With rev-vdW-DF2, we obtain for CH2C* → CHC* + H* on Rh(111) already carrying 6.0 × 10¹⁴ CO/cm² (periodic surface cell of 1.01 square nanometres) a C-H distance in the transition state (breaking bond) of 1.64 Å, a magnitude of the transition state's imaginary frequency (rigid slab) of 838 cm-1, a net Bader charge on the adsorbate in the transition state of -0.28 e and a zero-point correction to the forward barrier of -0.17 eV.
Calculations on pseudomorphic Ir/Rh(111) (θ = 3 ML) with r2SCAN+rVV10 (remark: the slab's magnetism may be an artefact) yield a work function of 5.62 eV, a shortest distance from the first layer to substrate Rh of 2.70 Å, a Bader charge per atom of the first layer of -0.04 e, a magnitude of the top layer's Hirshfeld spin moment per atom of 0.00 μB and a top layer's d-band centre relative to the Fermi level of -2.41 eV.
Calculations on a free-standing 0.44 nm diameter [110] nanowire of RhSi (P213) (8 atoms per repeat, as Rh4Si4, 300 K, current along the wire) with PBEsol on rescaled r2SCAN geometries (remark: not checked against measurements; partly reconstructed from the ideal cut) yield a ballistic conductance of 1.28 G₀, a ballistic conductance per cross-sectional area of 0.641 ×10¹⁵ S/m², a ratio to the bulk's ballistic conductance per area of 6.37 and a ratio to the bulk's conductivity (at the same constant relaxation time) of 8.66.
Calculations on an isolated neutral Fe–Tl atom pair (lowest state found, referenced to the free atoms) with scalar-relativistic r2SCAN (remark: not checked against measurements; lacks spin-orbit coupling, which matters here) yield an interaction energy (1 Å apart) of 181.7 eV, an interaction energy (1.1 Å apart) of 117.9 eV, an interaction energy (1.2 Å apart) of 77.77 eV, an interaction energy (1.3 Å apart) of 51.65 eV, an interaction energy (1.4 Å apart) of 33.80 eV and an interaction energy (1.5 Å apart) of 21.78 eV.
Calculations on a Ga atom (bonded to 4 O; 3.20 Å from the defect) at interstitial H (charge -1; as a hydroxyl; nearest metals Zn at 2.4 Å, Ga at 2.6 Å, Ga at 2.7 Å, Zn at 3.0 Å and Ga at 3.0 Å) in amorphous oxide with a metal composition of In:Ga:Zn = 1:1:2 with r2SCAN meta-GGA (remark: such values missed their lab check; a learned potential made the glass; metals trap two of the electrons, and in HSE06 such forms are almost never as stable as charge +1) yield a quadrupole coupling C_Q of ⁷¹Ga of 14.4 MHz and a field-gradient asymmetry η of 0.37.
Calculations on interstitial N atom in a symmetric Mo(110)/amorphous Al2O3/Mo(110) structure (at interface 1, 1.3 Å away from the last atomic plane of the electrode, 8.9×10¹³ cm⁻²) with r2SCAN meta-GGA (remark: one site in one model) yield a number of Bader electrons that the electrode gains from the defect of -1.02, a length of the N atom's shortest bond, to Al of 1.93 Å and a Bader charge of the N atom of -1.96 e.
With DD-PBE0 on r2SCAN geometries, we obtain for an extra Na atom in amorphous ZrSiO4 (Fermi level at mid-gap) (remark: not checked against measurements; a learned potential made the glass) a most stable charge state of 1 e.
With rev-vdW-DF2, we obtain for the elementary step SiH2I* → SiH2* + I* on Si-terminated MoSi2(10-11) (hexagonal phase) (remark: this method missed its lab check; the surface itself rearranges) an activation barrier from the adsorbed reactant of 0.08 eV.
With ωB97M-V/SMD//B3LYP-D4, we obtain for the aqueous cleavage of the Sn-O bond of Sn(OH)3-OZn(OH)(H2O)2 (a cluster model of an oxide of In, Ga, Zn or Sn, such as IGZO or ITO) by HF (3 additional explicit waters, etchant concentration 1 mol/L, via initial coordination of the entering group to the metal) (remark: this method missed its lab check; includes the metal's uptake of water; the metal may hold too few waters; forms with a further bridge, which can be much lower, were left out) an electronic energy of the product complex relative to the separated reactants of -153.9 kJ/mol.
Calculations on a B atom occupying a Mg lattice site in MgO (neutral, off-center B, 1 unpaired electron, defect concentration 1×10²⁰ cm⁻³) with HSE06 (partly with r2SCAN force constants) + T-matrix and Boltzmann transport (remark: the same calculation in r2SCAN missed its lab check; leaves out scattering by the defect's spin or reorientation) yield a reduction of the lattice thermal conductivity at 300 K of 26 % and an added thermal resistivity at 300 K of 6.3 m K/kW.
Calculations on a Nb atom occupying a Hf lattice site in monoclinic HfO2 (P21/c, #14) (charge -1, spin 1, about C1 symmetry, nucleus: O with 3 Hf at 2.13 to 2.21 Å and 1 Nb at 2.22 Å, 2.22 Å from the atom with the most spin) with r2SCAN on HSE06 geometries yield a quadrupole coupling eQVzz/h of ¹⁷O of -0.70 MHz and a net spin on the atom (in its Voronoi cell) of 0.063 electrons.
With scalar-relativistic Hartree-Fock, we obtain for an isolated neutral P–Ru atom pair (lowest state found, referenced to the free atoms) (remark: not checked against measurements) an interaction energy (1.8 Å apart) of 2.143 eV and an interaction energy (2 Å apart) of 0.443 eV.
Calculations on an O atom (bonded to 2 In and 1 Ga; 2.15 Å from the defect) at an O vacancy holding two H (charge +2; as one H on metal and a hydroxyl; the missing O was bonded to 1 In and 2 Ga; nearest metals In at 1.8 Å, Ga at 1.8 Å, Ga at 2.7 Å, Ga at 2.9 Å and Ga at 3.5 Å) in amorphous In-Ga-O with In:Ga = 3:1 with r2SCAN meta-GGA (remark: not checked against measurements; a learned potential made the glass; without the cell's charged background, about 0.2 eV higher per unit of positive charge; with the core hole its sign may differ) yield an initial-state O 1s binding-energy shift (relative to its element's mean in the defect-free film) of -0.62 eV and an initial-state O 1s binding-energy shift (relative to the same atom without the defect) of 0.37 eV.
Calculations on MoO2Cl2 adsorbed on a full inhibitor layer of phenol (bound by phenol + OH* → C6H5O* + H2O; 3.6 per nm²), less one molecule per cell, on amorphous Al2O3 with 7.2×10¹⁴ OH/cm² (1.11 nm² periodic slab model) with r2SCAN+rVV10 (remark: not checked against measurements; one patch of a glass that a learned potential made; the slab has a lower form) yield a molecular adsorption energy (negative if bound) of -1.07 eV.
Calculations on Pca2₁ ZrO2 with 3.12% Sc on cation sites and 1.56% F on anion sites (zero stress, single Zr31ScO63F SQS, lowest-energy unconstrained switching path found, 32 f.u. reversed) with DFT (PBEsol) (remark: not checked against measurements; its saddle is one of uniform reversal) yield a switching barrier of 42.7 meV per formula unit.
Calculations on the EI fragmentation CdBr + e⁻ → Br⁺ + Cd + 2e⁻ in the gas phase with B2GP-PLYP-D3(BJ)//ωB97X-D3(BJ) (remark: not checked against measurements) yield a thermochemical threshold energy at 0 K of 13.11 eV.
With r2SCAN meta-GGA, we obtain for the Ag-doped Σ3 (112)[1-10] symmetric tilt grain boundary of fcc Cu (substituted for Cu, areal solute concentration 1.6 atoms/nm²) a shortest Ag-Cu distance of 2.54 Å, a Bader charge of the Ag solute of -0.10 e and an expansion normal to the boundary, relative to the clean one of 0.12 Å.
With r2SCAN ΔSCF on r2SCAN+rVV10 geometries, we obtain for a surface Al atom (bonded to 6 Al, and to F of the adsorbate; 0.4 Å above the adsorbate-free surface's top heavy atom) beside reacted CF2 (split into CF (on Al) and F (on Al)) on pristine Al(111) (surface coverage 0.91 nm⁻²) (remark: its lab check passed, but had no case like this; other products may be lower) a core-level Al 2p3/2 binding energy (from the Fermi level, calibrated to one measured line) of 72.93 eV, a core-level Al 2p3/2 binding-energy shift (relative to the substrate's own line) of 0.28 eV, an initial-state part of the Al 2p3/2 shift (relative to the substrate's own line) of 0.00 eV and a final-state (screening) part of the Al 2p3/2 shift (relative to the substrate's own line) of 0.28 eV.
Calculations on a Cr atom occupying a Ga lattice site in InGaZnO4 (P2/m, #10) (cation-ordered cell, M = 1 μB at charge +2, M = 2 μB at charge +1) with DD-r2SCAN (remark: such values missed their lab check) yield a relaxation energy (charge +2, from the geometry of charge +1) of 1.07 eV, a Huang Rhys factor (charge +2, from the geometry of charge +1) of 25, an effective phonon energy (charge +2, along the +2/+1 configuration coordinate) of 38 meV, a relaxation energy (charge +1, from the geometry of charge +2) of 1.16 eV, a Huang Rhys factor (charge +1, from the geometry of charge +2) of 28 and an effective phonon energy (charge +1, along the +2/+1 configuration coordinate) of 37 meV.
With HSE06-D3//r2SCAN+rVV10, we obtain for iPrOH adsorbed on Si0.5Ge0.5(100)-(2×1), with one H on each dimer atom (molecularly adsorbed at 0.82 per nm²) (remark: not checked against measurements; one random arrangement of the alloy) an adsorption energy (negative if bound) of -0.39 eV.
Calculations on the first transition state in the aqueous cleavage of the Si-O bond of Si(CH3)2(OH)-OH (a cluster model of a low-k organosilicate) by F⁻ (3 further explicit waters, etchant at 1 mol/L, associative path; at this point: Si-F forms) with ωB97M-V/SMD//B3LYP-D4 yield a Si-O Wiberg bond order (bond to the leaving group) of 0.69, an intrinsic atomic orbital charge on the central Si of 1.69 e, an intrinsic atomic orbital charge on the leaving O of -0.88 e and a Si-F Wiberg bond order (forming bond) of 0.19.
Calculations on B2 ZrRu (r2SCAN lattice parameters and atomic positions) with LAK yield a ballistic conductance per area (across the (001) plane) of 0.422 ×10¹⁵ S/m², a ballistic conductance per area (across the (110) plane) of 0.417 ×10¹⁵ S/m² and a ballistic conductance per area (across the (111) plane) of 0.416 ×10¹⁵ S/m².
With ωB97X-D3(BJ), we obtain for gaseous Co(CO)(NO)(N2)⁻ (doublet, anion of: carbonyl(dinitrogen)(nitrosyl)cobalt) a Hirshfeld charge on the Co atom of -0.12 e, a Hirshfeld charge on the carbonyl ligand of -0.29 e, a Hirshfeld charge on the nitrosyl ligand of -0.40 e, a Hirshfeld charge on the dinitrogen ligand of -0.19 e, a Hirshfeld spin population on the Co atom of -0.90 and a Hirshfeld spin population on the carbonyl ligand of 0.30.
With ωB97M-V/C-PCM//B3LYP-D4, we obtain for the aqueous cleavage of the Si-O bond of SiF3-OAs(OH)2 (a cluster model of arsenic-doped oxide) by H3PO4 (3 further explicit waters, etchant at 1 mol/L, associative path) (remark: this method missed its lab check) a Gibbs energy of the fourth transition state relative to the separated reactants (Si-O breaks, 25 °C) of 52.0 kJ/mol and a Gibbs energy of the product complex relative to the separated reactants (25 °C) of 39.9 kJ/mol.